Calculated properties

Task: estimate the optB88-vdW//rev-vdW-DF2 result for the reaction MoBr4* → MoBr3* + Br* on Mo/Si-terminated tetragonal MoSi2(110) (remark: the same calculation in rev-vdW-DF2 missed its lab check).
Answer: ETS − EIS, with the adsorbed reactant as initial state 0.49 eV and transition-state energy relative to the gas-phase reactant -4.85 eV

Q: What does HSE06 at r2SCAN's lattice give for a complex of interstitial N and interstitial N in monoclinic hafnium oxide (-1 charge state, Ci symmetry)?
A: The d(N–N) at the defect is 1.146 Å.

Q: What does ωB97X-D3(BJ) give for the transition state for the gas-phase silylation reaction MoF5 + Si2H6 → Mo(SiH3)F4 + SiH3F (on the doublet potential energy surface)?
A: The r(Si–F) for the bond being formed is 1.64 Å and the Mayer bond order (MBO) of the Si–F bond being formed is 0.91.

Task: estimate the DFT-LDA result for wurtzite AlN with 33.3% La on the cation sublattice ((0001)-oriented film at -2% epitaxial strain, biaxial, one Al32La16N48 special quasirandom structure, uniform switching through the hexagonal layered (h-BN-type) phase) (remark: not checked against measurements).
Answer: E_reversed − E_initial (dopants fixed in place) 12.5 meV per formula unit and ferroelectric polarization Ps along c, half of the total reversal 2P_s 123.5 μC cm⁻²

Q: What does HSE06 hybrid DFT give for the SiO2/4H-SiC(11-20) interface with one nearby C atom replaced by Si (2.0 Å inside the 4H-SiC as measured from interface 2, site with 4 bonds to Si) (remark: one site in one model; a metastable level; this method missed its lab check)?
A: The thermodynamic charge-state transition energy (+1/0) measured from the valence band top of 4H-SiC is 0.58 eV, the depth of the +1/0 charge transition level below the conduction band edge of 4H-SiC is 2.56 eV, the +1/0 trap level above the valence band edge of amorphous SiO2 is 2.69 eV and the CTL (+1/0) depth below the a-SiO2 CBM is 4.78 eV.

Q: What does r2SCAN with a full core hole give for an O atom (neighbours Zn at 1.89 Å (which has 4 O), Zn at 1.94 Å (4 O), Zn at 2.12 Å (5 O), In at 2.14 Å (5 O)) in melt-quenched amorphous InGaZnO4 (quench rate 270 K/ps) (quenched structure 4, no defects, broadening of 1 eV, energy axis shifted so the ZnO peak matches experiment) (remark: not checked against measurements; a learned potential made the glass)?
A: The peak absorption cross section at the oxygen K edge (1st peak out of 2) is 0.74 Mb and the O K-edge XAS peak cross-section (peak 2 of 2) is 0.95 Mb.

Q: What does DFT (PBEsol) give for HfO2 with the monoclinic P21/c structure, Sr acceptors on 6.25% of the cation sublattice, O-site vacancies (3.12%) providing charge compensation (polar-phase (111) in-plane lattice, ε∥ = 0%, this phase in its lowest-energy epitaxial orientation, single quasirandom Hf30Sr2O62 supercell) (remark: not checked against measurements; the monoclinic phase is strongly distorted)?
A: The mean strain-clamped static permittivity, electronic plus ionic is 23.4, the static permittivity normal to the film at fixed strain, with its long axis at about 55° to the film's normal, its twofold axis at about 55° to the film's normal and the normal within its acute angle is 20.0, the mean electronic dielectric constant is 4.82, the smallest principal static relative permittivity, strain-clamped is 17.6, the intermediate principal static dielectric constant (strain-clamped) is 22.2 and the maximum principal static dielectric constant, strain-clamped is 30.6.

Q: What does r2SCAN+rVV10 give for the reaction O-H* + (O)2Sn(NMe2)2* → (O)3Sn(NMe2)* + HNMe2 (later ligand exchange; following O-H* + Sn(NMe2)4 → O-Sn(NMe2)3* + HNMe2 and then O-H* + O-Sn(NMe2)3* → (O)2Sn(NMe2)2* + HNMe2; the grafted Sn is bonded to two O of the surface) on amorphous SiO2 with 4.1 OH per nm² (1.45 nm² cell) (remark: not checked against measurements; may be largely strain; one patch of a glass that a learned potential made)?
A: The ΔE_rxn (separated products) is 0.59 eV, the E_rxn, adsorbed final state, no desorption is -0.87 eV and the desorption energy of the gaseous product is 1.46 eV.